monoclinic gallium oxide, Fe-H pair (Fe(Ga)–H(i)), charge 0, spin 2, on the Ga site with 6 O at a mean 2.00 Å, about C1 symmetry, nucleus: O with 3 Ga at 1.84 to 2.03 Å and 1 Fe at 2.17 Å, 2.17 Å from the atom with the most spin
functional: r2SCAN on HSE06 geometries
remark: the sign means little, as η is near 1
electric quadrupole interaction constant eQV_zz/h of O-17: 3.10 MHz

HZO in Pc, La-Ta pair (LaZr–TaHf), polar orthorhombic phase, Hf and Zr in alternate (001) planes, charge -1, spin 1/2, about C1 symmetry, nucleus: O with 1 Hf at 2.07 Å, 2 Zr at 2.19 to 2.20 Å and 1 Ta at 2.30 Å, 2.3 Å from the atom with the most spin
functional: HSE06
remark: the sign means little, as η is near 1
electric quadrupole interaction constant eQV_zz/h of O-17: 0.97 MHz
η: 0.96

m-hafnium oxide, Ca dopant on a Hf site (CaHf), charge -1, spin 1/2, about C1 symmetry, nucleus: O with 2 Hf at 2.09 to 2.20 Å and 1 Ca at 2.28 Å, with the most spin
functional: r2SCAN on HSE06 geometries
remark: this charge is never the stable one
electric quadrupole interaction constant eQV_zz/h of O-17: -13.0 MHz
spin-up minus spin-down electron count in the atom's Voronoi cell: 0.730 electrons

α-quartz silica, C-Zr pair (CSi–ZrSi), charge -1, spin 1/2, about C1 symmetry, nucleus: O with 1 C at 1.37 Å and 1 Si at 1.62 Å, 1.37 Å from the atom with the most spin
functional: r2SCAN on HSE06 geometries
remark: a lower, rearranged state exists
electric quadrupole interaction constant eQV_zz/h of O-17: -8.45 MHz
spin-up minus spin-down electron count in the atom's Voronoi cell: 0.076 electrons

α-alumina, Hf-vacancy pair (HfAl–VAl), charge +1, spin 3/2, about C1 symmetry, nucleus: O with 4 Al at 1.87 to 1.99 Å, 4.85 Å from the atom with the most spin
functional: r2SCAN on HSE06 geometries
remark: the ground state is unsure
electric quadrupole interaction constant eQV_zz/h of O-17: 3.10 MHz
spin-up minus spin-down electron count in the atom's Voronoi cell: 0.147 electrons

m-zirconia, Te dopant on an O site (TeO), charge +1, spin 1/2, on the O site with 3 Zr at a mean 2.09 Å, about C1 symmetry, nucleus: O with 3 Zr at 2.07 to 2.22 Å, 3.03 Å from the atom with the most spin
functional: r2SCAN on HSE06 geometries
remark: this charge is never the stable one
electric quadrupole interaction constant eQV_zz/h of O-17: 1.19 MHz
spin-up minus spin-down electron count in the atom's Voronoi cell: 0.021 electrons

c-indium oxide, Tc dopant on an In site (TcIn), charge +1, spin 3/2, on the In site with 6 O at a mean 2.18 Å, about S6 symmetry, nucleus: O with 1 Tc at 2.04 Å and 3 In at 2.19 to 2.27 Å, 2.04 Å from the atom with the most spin, mean of 6 alike
functional: r2SCAN on HSE06 geometries
electric quadrupole interaction constant eQV_zz/h of O-17: -2.21 MHz
spin-up minus spin-down electron count in the atom's Voronoi cell: 0.069 electrons

hafnium silicate in I4_1/amd, Mn dopant on a Hf site (MnHf), charge +2, spin 5/2, about Cs symmetry, nucleus: O with 1 Si at 1.63 Å and 2 Hf at 2.14 to 2.24 Å, 5.12 Å from the atom with the most spin, mean of 2 alike
functional: r2SCAN on HSE06 geometries
electric quadrupole interaction constant eQV_zz/h of O-17: -2.20 MHz
spin-up minus spin-down electron count in the atom's Voronoi cell: 0.068 electrons

rutile germanium dioxide, Al-N pair (AlGe–NO), charge +1, spin 1/2, about C1 symmetry, nucleus: O with 3 Ge at 1.88 to 1.92 Å, 2.98 Å from the atom with the most spin
functional: r2SCAN on HSE06 geometries
remark: this charge is never the stable one
electric quadrupole interaction constant eQV_zz/h of O-17: 7.83 MHz
spin-up minus spin-down electron count in the atom's Voronoi cell: 0.010 electrons

wurtzite ZnO in P63mc, S on O's site next to a vacancy of Zn, charge -1, spin 1/2, about Cs symmetry, nucleus: O with 3 Zn at 1.89 to 1.90 Å, 3.01 Å from the atom with the most spin, mean of 2 alike
functional: r2SCAN on HSE06 geometries
remark: this charge is never the stable one
electric quadrupole interaction constant eQV_zz/h of O-17: 2.54 MHz
spin-up minus spin-down electron count in the atom's Voronoi cell: 0.107 electrons

rutile (titanium dioxide), Al-F pair (AlTi–FO), charge -1, spin 1/2, about C1 symmetry, nucleus: O with 3 Ti at 1.88 to 2.03 Å, 2.03 Å from the atom with the most spin, mean of 2 alike
functional: r2SCAN on HSE06 geometries
electric quadrupole interaction constant eQV_zz/h of O-17: 1.20 MHz
spin-up minus spin-down electron count in the atom's Voronoi cell: 0.010 electrons

4H-SiC in P63mc, Ti on Si's site next to interstitial O, 4H polytype, charge -1, spin 1/2, on the quasi-cubic site of Si, about Cs symmetry, nucleus: O with 1 C at 1.40 Å, 1 Si at 1.62 Å and 1 Ti at 1.95 Å, part of the defect, 1.95 Å from the atom with the most spin
functional: r2SCAN on HSE06 geometries
remark: this charge is never the stable one; sensitive to the k-mesh
electric quadrupole interaction constant eQV_zz/h of O-17: -7.06 MHz
spin-up minus spin-down electron count in the atom's Voronoi cell: 0.007 electrons